Calculated properties

One impact of a neutral 5 eV F atom on amorphous SiO2 with 1.4 free OH per nm² (incident along the normal, aimed at a point 0.1 Å from the highest Si atom, on a line that passes 1.28 Å from O at the top and 1.96 Å from H 0.1 Å above the top, slab at 0 K, depths below the host's highest atom, negative above it) was studied in r²SCAN molecular dynamics (remark: one trajectory, not a mean; a learned potential made the glass), where its depth of the projectile (at 85 fs) equals -0.60 Å, its depth of the projectile (at 125.5 fs) equals -0.43 Å, its depth of the projectile (at 184.7 fs) equals 0.10 Å, its depth of the projectile (at 263.8 fs) equals 0.71 Å, its depth of the projectile (at 304.3 fs) equals 0.84 Å and its depth of the projectile (at 385.3 fs) equals 0.80 Å.
Within r²SCAN molecular dynamics, one impact of a neutral 25 eV Ar atom on β-Si3N4(0001) with 6.0 NH2 and 6.0 NH per nm², after 6.0 exchanges per nm² of NH2 for F (incident along the normal, on a line that passes 0.14 Å from H 0.7 Å above the top and 0.53 Å from N 0.2 Å below the top, slab at 0 K, depths below the host's highest atom, negative above it) (remark: one trajectory, not a mean) is found to have a depth of the projectile (at 1.2 fs) of -3.64 Å, a depth of the projectile (at 7.1 fs) of -2.99 Å, a depth of the projectile (at 13 fs) of -2.35 Å, a depth of the projectile (at 20 fs) of -1.64 Å, a depth of the projectile (at 27.8 fs) of -1.04 Å and a depth of the projectile (at 28.5 fs) of -1.00 Å.
One impact of a neutral 50 eV Ar atom on chlorinated monoclinic HfO2(-111), with 2.3 terminal Cl and 6.9 bridging Cl per nm² (incident along the normal, aimed at a point 0.1 Å from the middle of the widest gap between the top atoms, on a line that passes 0.14 Å from O 0.6 Å below the top and 1.89 Å from Hf 0.1 Å below the top, slab at 0 K, depths below the host's highest atom, negative above it) was studied in r²SCAN molecular dynamics (remark: the slab is thin for this impact; one trajectory, not a mean), where its depth of the projectile (at 0.8 fs) equals -4.82 Å, its depth of the projectile (at 5 fs) equals -4.17 Å, its depth of the projectile (at 9.2 fs) equals -3.52 Å, its depth of the projectile (at 13.4 fs) equals -2.87 Å, its depth of the projectile (at 17.7 fs) equals -2.22 Å and its depth of the projectile (at 22.2 fs) equals -1.57 Å.
Within r²SCAN molecular dynamics, one impact of a neutral 50 eV Kr atom on bare Si(100), with buckled dimers (p(2×2)) (incident along the normal, on a line that passes 1.79 Å from Si at the top and 0.84 Å from Si 1.4 Å below the top, slab at 0 K, depths below the host's highest atom, negative above it) (remark: one trajectory, not a mean) is found to have a depth of the projectile (at 1.2 fs) of -3.42 Å, a depth of the projectile (at 7.3 fs) of -2.77 Å, a depth of the projectile (at 13.3 fs) of -2.12 Å, a depth of the projectile (at 19.5 fs) of -1.47 Å, a depth of the projectile (at 25.7 fs) of -0.82 Å and a depth of the projectile (at 32.3 fs) of -0.18 Å.